GGA-PBE predicts that a 2D form of Sb$_4$Se$_3$Te$_3$ (remark: doubtful) has an ionization energy of 4.98 eV.
HSE predicts that the (10$\bar{1}$1) facet of trigonal Te (P3$_1$21) (8.4 Å slab) has a WF of 5.46 eV. In experiments on Te (P3121), the work function is 5 eV (photoelectric).